formula  system  theory  remark  result
a-SiO2 with a surface OH coverage of 4.1 per nm²  reaction O-[C6H15Si]* + HfCp(NMe2)3 → O-Hf(C5H5)(NMe2)2* + [C6H15Si]NMe2 (HfCp(NMe2)3 = (cyclopentadienyl)tris(dimethylamido)hafnium) at a full inhibitor layer of butyl(dimethylamino)dimethylsilane (bound by SiMe2(nBu)(NMe2) + H* → SiC6H15* + C2H7N; 2.1 per nm²), less one molecule per cell,, lateral cell area: 1.45 nm²  HSE06-D3(BJ)//r²SCAN+rVV10  not checked against measurements; from a constrained structure, not a true saddle; one patch of a glass that a learned potential made; the slab has a lower form  ΔE‡ relative to the separated reactants 0.91 eV; activation barrier from the adsorbed state 2.01 eV
a-HfO2 with a surface OH coverage of 6.7 per nm²  reaction O-H* + MoF6 → O-MoF5* + HF (with that O pulled off the surface), lateral cell area: 1.19 nm²  rev-vdW-DF2//r²SCAN+rVV10  r2SCAN+rVV10 missed its lab check on barriers; a higher saddle may lie on the way; a lower path may exist; one patch of a glass that a learned potential made; other bonds change too  ΔE‡ relative to the separated reactants -1.18 eV
a-Al2O3 with a surface OH coverage of 7.2 per nm²  reaction [C2H5O]* + HfCl4 → Cl* + [C2H5O]HfCl3 at a full inhibitor layer of ethanol (bound by EtOH + OH* → C2H5O* + H2O; 5.4 per nm²), less one molecule per cell,, lateral cell area: 1.11 nm²  r²SCAN+rVV10  not checked against measurements; from a constrained structure, not a true saddle; one patch of a glass that a learned potential made; the products lie above the transition state; the slab has a lower form  ΔE‡ relative to the separated reactants -0.44 eV
a-Si3N4 with 4.3 NH2/nm² and 4.3 NH/nm²  reaction [C11H19O2]* + Mo(CO)6 → [C11H19O2]Mo(CO)5* + CO at a full inhibitor layer of 2,2,6,6-tetramethyl-3,5-heptanedione (enol) (bound by Hthd + NH2* → C11H19O2* + NH3; 1.7 per nm²), less one molecule per cell,, lateral cell area: 1.16 nm²  optB88-vdW//r²SCAN+rVV10  not checked against measurements; its edge-sharing tetrahedra may be unusually reactive; one patch of a glass that a learned potential made; the reference layer relaxed to a lower form; the slab has a lower form  ΔE‡ relative to the separated reactants 0.75 eV; activation barrier from the adsorbed state 1.60 eV; ΔEr for forming the adsorbed products from the non-interacting reactants 0.16 eV; reaction energy including product desorption, relative to the separated reactants 0.52 eV
clean W(110)  reaction Mo(C6H6)2 → C12H11Mo* + H* (by C-H scission) at a full inhibitor layer of aniline (bound by aniline → C6H6N* + ½ H2; 2.0 per nm²), lateral cell area: 1.48 nm²  r²SCAN+rVV10  not checked against measurements; a spectator ligand has slipped on or left its metal; a structure isn't fully relaxed; an unconfirmed saddle; other bonds change too  ΔE‡ relative to the separated reactants 0.36 eV; transition-state destabilization by the inhibitor (positive if raised), inhibited minus uninhibited surface at their respective best sites 4.21 eV
clean Ru(0001)  reaction Hf(NMe2)4 → C8H23HfN4* + H* (by C-H scission; Hf(NMe2)4 = tetrakis(dimethylamido)hafnium) at a full inhibitor layer of ethanol (bound by EtOH → C2H5O* + ½ H2; 5.7 per nm²), lateral cell area: 1.57 nm²  rev-vdW-DF2//r²SCAN+rVV10  not checked against measurements; the inhibitors move aside, over an unknown barrier  ΔE‡ relative to the separated reactants 1.25 eV; activation barrier from the adsorbed state 1.79 eV; transition-state destabilization by the inhibitor (positive if raised), inhibited minus uninhibited surface at their respective best sites 4.08 eV; ΔEr for forming the adsorbed products from the non-interacting reactants 0.77 eV
a-Ta2O5 with a surface OH coverage of 4.7 per nm²  reaction [C2H5O]* + Hf(NMe2)4 → NMe2* + [C2H5O]Hf(NMe2)3 (Hf(NMe2)4 = tetrakis(dimethylamido)hafnium) at a full inhibitor layer of ethanol (bound by EtOH + OH* → C2H5O* + H2O; 4.7 per nm²), lateral cell area: 1.27 nm²  HSE06-D3(BJ)//r²SCAN+rVV10  not checked against measurements; from a constrained structure, not a true saddle; one patch of a glass that a learned potential made; the products lie above the transition state; the slab has a lower form  ΔE‡ relative to the separated reactants -0.35 eV
Si22C22O33H66 model of organosilicate glass (SiCOH) with a methyl-to-silicon ratio of 1  reaction Si-O + HF → Si-F + H-O of one molecule with one Si-O bond, minimum from a search over such bonds  r²SCAN+rVV10  barely checked against measurements; the glass is a bond-switching model; probably about 0.2 eV too low, to judge by coupled cluster on molecules; a higher saddle may lie on the way  ΔE‡ (relative to the separated gas molecule and glass) 0.56 eV
clean TiN (100) facet  reaction MoCl5 → MoCl4* + Cl* at a full inhibitor layer of 1,2,4-triazole (bound by triazole → C2H2N3* + ½ H2; 5.6 per nm²), lateral cell area: 1.78 nm²  rev-vdW-DF2//r²SCAN+rVV10  not checked against measurements; its electronic state is in doubt  ΔE‡ relative to the separated reactants 0.67 eV; activation barrier from the adsorbed state 1.90 eV; transition-state destabilization by the inhibitor (positive if raised), inhibited minus uninhibited surface at their respective best sites 5.50 eV; ΔEr for forming the adsorbed products from the non-interacting reactants -0.91 eV